HSE06 on r2SCAN geometries predicts that an O atom (bonded to 1 Ga and 2 Zn; 2.99 Å from the defect) at an O vacancy holding one H (charge +1; as H on metal; the missing O was bonded to 2 Ga and 1 Zn; nearest metals Ga at 1.7 Å, Ga at 1.8 Å, Zn at 3.4 Å, Ga at 3.9 Å and In at 3.9 Å) in amorphous InGaZnO4 of low density (5.24 g/cm³) (remark: such values missed their lab check; a learned potential made the glass) has a quadrupole coupling C_Q of ¹⁷O of 4.76 MHz.
LAK on r2SCAN geometries predicts that an O atom (bonded to 1 Ga and 2 Zn; 3.27 Å from the defect) at an O vacancy (charge +2; the missing O was bonded to 1 Ga and 2 Zn; nearest metals Ga at 1.9 Å, Zn at 2.9 Å, Ga at 2.9 Å, Zn at 3.0 Å and Zn at 3.1 Å) in amorphous Ga-Zn oxide (Ga:Zn = 2:1) (remark: such values missed their lab check; a learned potential made the glass) has a quadrupole coupling C_Q of ¹⁷O of 4.93 MHz.
LAK on r2SCAN geometries gives an O atom (bonded to 1 In, 1 Ga and 2 Zn; 2.59 Å from the defect) at an O vacancy holding one H (charge +1; as H on metal; the missing O was bonded to 1 Ga and 3 Zn; nearest metals Ga at 1.7 Å, Zn at 2.1 Å, Zn at 2.1 Å, Zn at 2.3 Å and Ga at 3.0 Å) in a-InGaZnO (In:Ga:Zn = 1:3:2) (remark: such values missed their lab check; a learned potential made the glass) a quadrupole coupling C_Q of ¹⁷O of -3.39 MHz.
LAK on r2SCAN geometries predicts that an O atom (bonded to 1 In and 3 Zn; to 2 In and 2 Zn without the defect; 2.93 Å from the defect) at interstitial H (charge -1; as H on metal; nearest metals Zn at 1.7 Å, Zn at 1.7 Å, In at 3.0 Å, In at 3.2 Å and Ga at 3.3 Å) in amorphous In-Ga-Zn oxide (In:Ga:Zn = 3:1:2) (remark: such values missed their lab check; a learned potential made the glass; the structure isn't a minimum in HSE06; usually not the lowest form at this charge; includes a lasting rearrangement of the glass) has a quadrupole coupling C_Q of ¹⁷O of 3.08 MHz.
LAK on r2SCAN geometries gives an O atom (bonded to 4 Zn; 3.73 Å from the defect) at interstitial H (charge +1; as a hydroxyl; nearest metals Zn at 2.4 Å, Zn at 2.5 Å, Zn at 2.5 Å, Zn at 2.6 Å and Zn at 2.7 Å) in a-InZnO (In:Zn = 1:5) (remark: such values missed their lab check; a learned potential made the glass; includes a lasting rearrangement of the glass) a quadrupole coupling C_Q of ¹⁷O of -2.10 MHz.
LAK on r2SCAN geometries gives an O atom (bonded to 2 In and 2 Ga; 2.32 Å from the defect) at an O vacancy (charge 0; the missing O was bonded to 2 In and 1 Ga; nearest metals Ga at 1.6 Å, In at 1.9 Å, In at 2.4 Å, Ga at 3.0 Å and Ga at 3.4 Å) in amorphous In-Ga oxide (In:Ga = 1:2) (remark: such values missed their lab check; a learned potential made the glass) a quadrupole coupling C_Q of ¹⁷O of 3.26 MHz.
r2SCAN predicts that an O atom (bonded to 1 In and 2 Ga; 2.96 Å from the defect) at an O vacancy (charge 0; the missing O was bonded to 3 Ga; nearest metals Ga at 1.5 Å, Ga at 1.7 Å, Ga at 2.5 Å, In at 3.0 Å and Ga at 3.3 Å) in a-InGaO (In:Ga = 1:1) (remark: such values missed their lab check; a learned potential made the glass) has a quadrupole coupling C_Q of ¹⁷O of 5.79 MHz and a field-gradient asymmetry η of 0.40.
HSE06 on r2SCAN geometries gives an O atom (bonded to 1 In, 2 Ga and 1 Zn at 1.92 to 2.28 Å) in a-InGaZnO (In:Ga:Zn = 3:1:1) (defect-free, quenched sample 2) (remark: such values missed their lab check; a learned potential made the glass) a quadrupole coupling C_Q of ¹⁷O of -2.32 MHz.
LAK on r2SCAN geometries predicts that an O atom (bonded to 2 In and 1 Zn; to 2 In and 2 Zn without the defect; 2.16 Å from the defect) at an O vacancy (charge +2; the missing O was bonded to 1 In, 1 Ga and 1 Zn; nearest metals Zn at 2.4 Å, Ga at 2.7 Å, In at 2.8 Å, Zn at 3.2 Å and Zn at 3.3 Å) in amorphous In-Ga-Zn oxide (In:Ga:Zn = 5:1:6) (remark: such values missed their lab check; a learned potential made the glass) has a quadrupole coupling C_Q of ¹⁷O of 4.08 MHz.
r2SCAN gives an O atom (neighbours Ga at 1.84 Å (which has 4 O), In at 2.09 Å (6 O), In at 2.13 Å (5 O); 2.52 Å from the defect) at an O vacancy holding one H (charge +1; as H on metal; the missing O was bonded to 1 In and 2 Ga; nearest metals Ga at 1.7 Å, In at 2.2 Å, Ga at 2.4 Å, Ga at 2.7 Å and Ga at 3.5 Å) in a-InGaO (In:Ga = 3:1) (remark: such values missed their lab check; a learned potential made the glass) a quadrupole coupling C_Q of ¹⁷O of 4.89 MHz and a field-gradient asymmetry η of 0.41.
LAK on r2SCAN geometries predicts that an O atom (bonded to 1 In and 2 Zn; 2.75 Å from the defect) at interstitial H (charge +1; as a hydroxyl; nearest metals Ga at 2.5 Å, Zn at 2.5 Å, Zn at 2.6 Å, Zn at 2.7 Å and In at 2.8 Å) in a-InGaZnO (In:Ga:Zn = 1:1:4) (remark: such values missed their lab check; a learned potential made the glass) has a quadrupole coupling C_Q of ¹⁷O of 4.24 MHz.
HSE06 on r2SCAN geometries gives an O atom (bonded to 3 In and 1 Ga; 3.02 Å from the defect) at interstitial H (charge +1; as a hydroxyl; nearest metals Ga at 2.4 Å, In at 2.6 Å, In at 2.9 Å, In at 2.9 Å and In at 3.1 Å) in a-InGaZnO (In:Ga:Zn = 3:2:1) (remark: such values missed their lab check; a learned potential made the glass; includes a lasting rearrangement of the glass) a quadrupole coupling C_Q of ¹⁷O of -2.92 MHz.
HSE06 on r2SCAN geometries gives an O atom (bonded to 2 Ga and 1 Zn; 2.22 Å from the defect) at an O vacancy (charge +2; the missing O was bonded to 2 Ga and 1 Zn; nearest metals Ga at 2.1 Å, Zn at 2.4 Å, Zn at 3.1 Å, Ga at 3.2 Å and Zn at 3.5 Å) in a-InGaZnO (In:Ga:Zn = 1:1:2) (remark: such values missed their lab check; a learned potential made the glass) a quadrupole coupling C_Q of ¹⁷O of 5.37 MHz.
r2SCAN with semicore states gives an O atom (bonded to 2 In and 1 Ga at 1.85 to 2.26 Å) in a-InGaZnO (In:Ga:Zn = 2:1:1) (defect-free, quenched sample 4) (remark: such values missed their lab check; a learned potential made the glass) a quadrupole coupling C_Q of ¹⁷O of 5.31 MHz.
HSE06 on r2SCAN geometries predicts that an O atom (bonded to 1 In and 3 Ga; 2.83 Å from the defect) at an O vacancy holding one H (charge +1; as H on metal; the missing O was bonded to 1 In and 2 Ga; nearest metals Ga at 1.8 Å, In at 1.9 Å, Ga at 2.2 Å, Ga at 3.6 Å and Ga at 3.7 Å) in a-InGaZnO (In:Ga:Zn = 1:2:1) (remark: such values missed their lab check; a learned potential made the glass; includes a lasting rearrangement of the glass; the sign means little, as η is near 1) has a quadrupole coupling C_Q of ¹⁷O of 4.33 MHz.
r2SCAN gives an O atom (bonded to 4 Ga; to 3 Ga without the defect; 2.92 Å from the defect) at an O vacancy (charge 0; the missing O was bonded to 3 Ga; nearest metals Ga at 1.4 Å, Ga at 1.5 Å, Ga at 2.1 Å, Ga at 3.2 Å and Ga at 3.3 Å) in amorphous Ga-Zn oxide (Ga:Zn = 5:1) (remark: such values missed their lab check; a learned potential made the glass) a quadrupole coupling C_Q of ¹⁷O of 3.43 MHz and a field-gradient asymmetry η of 0.67.
HSE06 on r2SCAN geometries predicts that an O atom (neighbours Ga at 1.93 Å (which has 3 O), Ga at 1.96 Å (4 O), Zn at 1.99 Å (4 O), In at 2.26 Å (5 O); 2.81 Å from the defect) at an O vacancy holding one H (charge +1; as H on metal; the missing O was bonded to 1 In, 1 Ga and 2 Zn; nearest metals Ga at 1.7 Å, Zn at 2.1 Å, In at 2.5 Å, Zn at 2.8 Å and Zn at 3.5 Å) in a-InGaZnO (In:Ga:Zn = 4:2:3) (remark: such values missed their lab check; a learned potential made the glass) has a quadrupole coupling C_Q of ¹⁷O of 4.39 MHz and a field-gradient asymmetry η of 0.64.
HSE06 on r2SCAN geometries gives an O atom (bonded to 1 In and 3 Zn; 3.17 Å from the defect) at an O vacancy holding one H (charge -1; as H on metal; the missing O was bonded to 2 In and 2 Zn; nearest metals Zn at 2.0 Å, In at 2.1 Å, In at 2.3 Å, Zn at 2.4 Å and Ga at 2.7 Å) in amorphous In-Ga-Zn oxide (In:Ga:Zn = 2:1:2) (remark: such values missed their lab check; a learned potential made the glass; it may ionize in a larger cell; metals trap two of the electrons, and in HSE06 such forms are almost never as stable as charge +1) a quadrupole coupling C_Q of ¹⁷O of 1.47 MHz.
r2SCAN gives an O atom (bonded to 2 In and 1 Ga; to 3 In and 1 Ga without the defect; 3.94 Å from the defect) at interstitial H (charge +1; as a hydroxyl; nearest metals In at 2.6 Å, In at 2.6 Å, In at 2.9 Å, In at 3.2 Å and Ga at 3.4 Å) in amorphous In-Ga oxide (In:Ga = 2:1) (remark: such values missed their lab check; a learned potential made the glass) a quadrupole coupling C_Q of ¹⁷O of 4.41 MHz and a field-gradient asymmetry η of 0.63.
r2SCAN predicts that an O atom (bonded to 2 In and 1 Ga; 2.86 Å from the defect) at an O vacancy (charge +2; the missing O was bonded to 3 In and 1 Ga; nearest metals In at 2.2 Å, In at 2.3 Å, In at 2.4 Å, Ga at 2.4 Å and In at 3.1 Å) in a-InGaZnO (In:Ga:Zn = 4:1:1) (remark: such values missed their lab check; a learned potential made the glass) has a quadrupole coupling C_Q of ¹⁷O of 4.46 MHz and a field-gradient asymmetry η of 0.25.
HSE06 on r2SCAN geometries gives an O atom (bonded to 1 In and 3 Zn; 3.89 Å from the defect) at an O vacancy (charge 0; the missing O was bonded to 1 In and 3 Zn; nearest metals Zn at 1.4 Å, Zn at 1.8 Å, In at 2.0 Å, Zn at 2.5 Å and Zn at 3.1 Å) in a-InZnO (In:Zn = 1:3) (remark: such values missed their lab check; a learned potential made the glass; the structure isn't a minimum in HSE06) a quadrupole coupling C_Q of ¹⁷O of 2.76 MHz.
HSE06 on r2SCAN geometries gives an O atom (bonded to 3 In; 2.69 Å from the defect) at an O vacancy holding one H (charge +1; as H on metal; the missing O was bonded to 4 In; nearest metals In at 2.0 Å, In at 2.5 Å, In at 2.6 Å, In at 3.0 Å and In at 3.7 Å) in In2O3 in the amorphous phase (remark: such values missed their lab check; a learned potential made the glass) a quadrupole coupling C_Q of ¹⁷O of 6.69 MHz.
HSE06 on r2SCAN geometries predicts that an O atom (bonded to 1 Ga and 3 Zn; 3.54 Å from the defect) at an O vacancy (charge +2; the missing O was bonded to 1 Ga and 3 Zn; nearest metals Ga at 2.1 Å, Zn at 2.4 Å, Zn at 2.4 Å, Zn at 2.6 Å and Zn at 2.9 Å) in a-InGaZnO (In:Ga:Zn = 1:3:6) (remark: such values missed their lab check; a learned potential made the glass; includes a lasting rearrangement of the glass) has a quadrupole coupling C_Q of ¹⁷O of 3.47 MHz.
HSE06 on r2SCAN geometries gives an O atom (bonded to 2 In and 1 Zn; to 3 In and 1 Zn without the defect; 3.03 Å from the defect) at an O vacancy holding one H (charge -1; as H on metal; the missing O was bonded to 2 In and 1 Zn; nearest metals In at 1.6 Å, In at 1.8 Å, Zn at 2.3 Å, In at 3.2 Å and In at 3.3 Å) in a-InZnO (In:Zn = 1:1) (remark: such values missed their lab check; a learned potential made the glass; the structure isn't a minimum in HSE06; it may ionize in a larger cell; metals trap two of the electrons, and in HSE06 such forms are almost never as stable as charge +1) a quadrupole coupling C_Q of ¹⁷O of 3.48 MHz.
r2SCAN predicts that an O atom (bonded to 1 In, 1 Ga and 2 Zn; 3.36 Å from the defect) at an O vacancy holding two H (charge 0; as two H on metals; the missing O was bonded to 1 In and 2 Zn; nearest metals Zn at 2.2 Å, In at 2.2 Å, Zn at 2.4 Å, In at 2.9 Å and Zn at 3.2 Å) in a-InGaZnO (In:Ga:Zn = 2:1:3) (remark: such values missed their lab check; a learned potential made the glass) has a quadrupole coupling C_Q of ¹⁷O of 2.15 MHz and a field-gradient asymmetry η of 0.67.
HSE06 on r2SCAN geometries predicts that an O atom (of a hydroxyl; neighbours Zn at 2.02 Å (which has 4 O), Zn at 2.05 Å (5 O); H at 0.971 Å; 0.97 Å from the defect) at an O vacancy holding two H (charge +2; as one H on metal and a hydroxyl; the missing O was bonded to 1 Ga and 3 Zn; nearest metals Ga at 1.9 Å, Zn at 1.9 Å, Zn at 2.1 Å, Zn at 2.8 Å and Zn at 3.3 Å) in a-GaZnO (Ga:Zn = 1:2) (remark: such values missed their lab check; a learned potential made the glass) has a quadrupole coupling C_Q of ¹⁷O of -6.42 MHz and a field-gradient asymmetry η of 0.23.
HSE06 on r2SCAN geometries predicts that an O atom (bonded to 2 In and 1 Zn; to 3 In and 1 Zn without the defect; 2.51 Å from the defect) at interstitial H (charge -1; as a hydroxyl; nearest metals In at 2.5 Å, In at 2.6 Å, In at 2.8 Å, In at 2.8 Å and Zn at 3.4 Å) in a-InGaZnO (In:Ga:Zn = 10:1:1) (remark: such values missed their lab check; a learned potential made the glass; it may ionize in a larger cell; metals trap two of the electrons, and in HSE06 such forms are almost never as stable as charge +1) has a quadrupole coupling C_Q of ¹⁷O of 3.64 MHz.
HSE06 on r2SCAN geometries predicts that an O atom (bonded to 4 In; 3.50 Å from the defect) at interstitial H (charge -1; as H on metal; nearest metals In at 1.9 Å, In at 2.0 Å, In at 2.2 Å, In at 3.2 Å and Zn at 3.3 Å) in a-InZnO (In:Zn = 5:1) (remark: such values missed their lab check; a learned potential made the glass; usually not the lowest form at this charge) has a quadrupole coupling C_Q of ¹⁷O of -1.67 MHz.
r2SCAN gives an O atom (bonded to 3 In and 1 Zn; to 2 In and 1 Zn without the defect; 2.76 Å from the defect) at an O vacancy holding one H (charge +1; as H on metal; the missing O was bonded to 2 In and 2 Zn; nearest metals Zn at 2.0 Å, Zn at 2.1 Å, In at 2.1 Å, In at 2.4 Å and Zn at 3.4 Å) in amorphous In-Zn oxide (In:Zn = 1:2) (remark: such values missed their lab check; a learned potential made the glass) a quadrupole coupling C_Q of ¹⁷O of 3.51 MHz and a field-gradient asymmetry η of 0.77.
HSE06 on r2SCAN geometries predicts that an O atom (bonded to 3 Ga at 1.82 to 2.01 Å) (the higher in coupling of 2 such) in Ga2O3 in the amorphous phase (defect-free, quenched sample 4) (remark: such values missed their lab check; a learned potential made the glass) has a quadrupole coupling C_Q of ¹⁷O of 6.47 MHz.
LAK on r2SCAN geometries predicts that an O atom (bonded to 1 Ga and 2 Zn; 3.30 Å from the defect) at an O vacancy (charge 0; the missing O was bonded to 2 Ga and 1 Zn; nearest metals Zn at 1.6 Å, Ga at 1.6 Å, Ga at 2.7 Å, Zn at 3.7 Å and Ga at 3.7 Å) in a-GaZnO (Ga:Zn = 1:1) (remark: such values missed their lab check; a learned potential made the glass) has a quadrupole coupling C_Q of ¹⁷O of 2.66 MHz.